Simulation summary

According to r²SCAN, NbRhSb (F-43m) has a Sb 5p orbital occupancy per atom of 3.5 and a band center ε_5p − EF of occupied Sb states of -4.68 eV. At the r²SCAN level, tetragonal SrAlCmO4 (I4mm) shows an Al 3p orbital occupancy per atom of 0.7, a normalized first moment of the occupied Al 3p projected density of states about the VBM of -4.07 eV, a Cm 6d orbital occupancy per atom of 1.2, a center of gravity of occupied Cm 6d states relative to the valence band edge Ev of -2.69 eV, a Cm 5f orbital occupancy per atom of 7.1 and a center of gravity of occupied Cm 5f states relative to the valence band edge Ev of -1.05 eV. According to r²SCAN, tetragonal lithium tantalum iridium antimonide (LiTa3Ir4Sb4) (I-42m) has a Sb 5p orbital occupancy per atom of 3.6 and a normalized first moment of the occupied Sb 5p projected density of states about the VBM of -3.71 eV. According to r²SCAN, La2Zn3InGa4 (P-4m2) has a Ga 4p orbital occupancy per atom of 2.6 and a band center ε_4p − EF of occupied Ga states of -2.86 eV. At the r2SCAN+U level, CoP3O9 (Pccn) shows a Co 3d orbital occupancy per atom of 6.7, a normalized first moment of the occupied Co 3d projected density of states about the VBM of -4.73 eV, a P 3p orbital occupancy per atom of 1.1, a normalized first moment of the occupied P 3p projected density of states about the VBM of -5.86 eV, an O 2p orbital occupancy per atom of 5.0 and a normalized first moment of the occupied O 2p projected density of states about the VBM of -3.04 eV. At the r2SCAN+rVV10 level, tetragonal barium indium phosphide (Ba4InP4) (P42/nmc) shows a Ba 5p orbital occupancy per atom of 6.0, a band center ε_5p − EF of occupied Ba states of -12.73 eV, an In 5s orbital occupancy per atom of 1.1, a band center ε_5s − EF of occupied In states of -6.04 eV, an In 5p orbital occupancy per atom of 2.0 and a P 3p orbital occupancy per atom of 4.5. According to r²SCAN, monoclinic Y4N2SeS2 (C2/m) has an Y 4d orbital occupancy per atom of 1.5, a normalized first moment of the occupied Y 4d projected density of states about the VBM of -2.21 eV, a N 2p orbital occupancy per atom of 4.1, a normalized first moment of the occupied N 2p projected density of states about the VBM of -1.35 eV, a Se 4p orbital occupancy per atom of 4.7 and a normalized first moment of the occupied Se 4p projected density of states about the VBM of -2.75 eV. At the r²SCAN level, hexagonal manganese aluminum germanide (Mn3Al9Ge) (P63/mmc) shows a Ge 4p orbital occupancy per atom of 3.0 and a band center ε_4p − EF of occupied Ge states of -4.92 eV. According to r²SCAN, rhombohedral Cu-In compound Cu6In (R-3) has a Cu 3d orbital occupancy per atom of 9.8, a band center ε_3d − EF of occupied Cu states of -2.99 eV, an In 5s orbital occupancy per atom of 1.1, a band center ε_5s − EF of occupied In states of -6.83 eV, an In 5p orbital occupancy per atom of 2.8 and a band center ε_5p − EF of occupied In states of -4.22 eV. According to r²SCAN, orthorhombic Ca-Pt-Zn compound CaPtZn3 (Cmcm) has a Pt 5d orbital occupancy per atom of 9.5, a band center ε_5d − EF of occupied Pt states of -3.19 eV, a Zn 3d orbital occupancy per atom of 10 and a band center ε_3d − EF of occupied Zn states of -7.46 eV. According to r2SCAN+U, CoIn(BO3)2 (R-3) has a B 2p orbital occupancy per atom of 1.0, a normalized first moment of the occupied B 2p projected density of states about the VBM of -4.91 eV, an O 2p orbital occupancy per atom of 4.9 and a normalized first moment of the occupied O 2p projected density of states about the VBM of -3.33 eV. At the r2SCAN+rVV10 level, (NF4)(BF4) (Pbcm) shows a B 2p orbital occupancy per atom of 0.8, a normalized first moment of the occupied B 2p projected density of states about the VBM of -3.81 eV, a N 2p orbital occupancy per atom of 1.6, a normalized first moment of the occupied N 2p projected density of states about the VBM of -11.60 eV, a F 2p orbital occupancy per atom of 5.2 and a normalized first moment of the occupied F 2p projected density of states about the VBM of -3.66 eV. According to r²SCAN, orthorhombic Zn2SeO3F2 (Pnma) has a Zn 3d orbital occupancy per atom of 10, a normalized first moment of the occupied Zn 3d projected density of states about the VBM of -3.88 eV, a Se 4p orbital occupancy per atom of 2.1, a normalized first moment of the occupied Se 4p projected density of states about the VBM of -4.76 eV, an O 2p orbital occupancy per atom of 5.0 and a normalized first moment of the occupied O 2p projected density of states about the VBM of -2.89 eV. According to r²SCAN, orthorhombic La-Mg-Ga compound LaMg2Ga6 (Immm) has a La 5d orbital occupancy per atom of 2.0, a band center ε_5d − EF of occupied La states of -2.60 eV, a La 4f orbital occupancy per atom of 0.2, a band center ε_4f − EF of occupied La states of -1.40 eV, a Ga 4s orbital occupancy per atom of 1.1 and a band center ε_4s − EF of occupied Ga states of -6.81 eV. At the r²SCAN level, half-Heusler NiDySb shows a Sb 5p orbital occupancy per atom of 3.7 and a normalized first moment of the occupied Sb 5p projected density of states about the VBM of -3.24 eV. At the r²SCAN level, orthorhombic Pt6Sr2GeP (Pmmn) shows a Pt 5d orbital occupancy per atom of 9.1, a band center ε_5d − EF of occupied Pt states of -3.27 eV, a Ge 4s orbital occupancy per atom of 1.5, a band center ε_4s − EF of occupied Ge states of -9.60 eV, a Ge 4p orbital occupancy per atom of 3.0 and a band center ε_4p − EF of occupied Ge states of -3.96 eV. According to r2SCAN+rVV10, monoclinic PdCdH2F8 (C2/m) has a F 2p orbital occupancy per atom of 5.6 and a normalized first moment of the occupied F 2p projected density of states about the VBM of -2.96 eV. At the r²SCAN level, tetragonal FeLaBC (P4/nmm) shows a B 2p orbital occupancy per atom of 2.6, a band center ε_2p − EF of occupied B states of -4.00 eV, a C 2p orbital occupancy per atom of 3.2 and a band center ε_2p − EF of occupied C states of -2.76 eV. According to r²SCAN, orthorhombic LiBH4 (Pnma) has a B 2p orbital occupancy per atom of 2.9, a normalized first moment of the occupied B 2p projected density of states about the VBM of -1.05 eV, a H 1s orbital occupancy per atom of 1.0 and a normalized first moment of the occupied H 1s projected density of states about the VBM of -2.25 eV. According to r²SCAN, cubic Sc-Zr-Ru-Rh compound ScZrRuRh (F-43m) has a Sc 3d orbital occupancy per atom of 1.8, a band center ε_3d − EF of occupied Sc states of -2.68 eV, a Zr 4d orbital occupancy per atom of 2.9, a band center ε_4d − EF of occupied Zr states of -2.97 eV, a Ru 4d orbital occupancy per atom of 7.5 and a band center ε_4d − EF of occupied Ru states of -2.51 eV. According to r²SCAN, tetragonal tantalum gallium boride (Ta5GaB2) (I4/mcm) has a B 2p orbital occupancy per atom of 2.6 and a band center ε_2p − EF of occupied B states of -3.41 eV. At the r2SCAN+rVV10 level, tetragonal potassium magnesium cadmium antimonide (K2MgCdSb2) (P-4m2) shows a Sb 5p orbital occupancy per atom of 4.8 and a normalized first moment of the occupied Sb 5p projected density of states about the VBM of -1.73 eV. At the r²SCAN level, orthorhombic titanium gold carbide (Ti2AuC) (Cmcm) shows a Ti 3d orbital occupancy per atom of 2.8, a band center ε_3d − EF of occupied Ti states of -2.31 eV, an Au 5d orbital occupancy per atom of 9.6, a band center ε_5d − EF of occupied Au states of -4.89 eV, a C 2p orbital occupancy per atom of 3.4 and a band center ε_2p − EF of occupied C states of -3.40 eV. According to r²SCAN, tetragonal barium nickel ruthenium arsenide (BaNiRuAs2) (I-4m2) has a Ba 5p orbital occupancy per atom of 6.0, a band center ε_5p − EF of occupied Ba states of -14.22 eV, a Ni 3d orbital occupancy per atom of 8.9, a band center ε_3d − EF of occupied Ni states of -2.35 eV, a Ru 4d orbital occupancy per atom of 7.5 and a band center ε_4d − EF of occupied Ru states of -2.95 eV.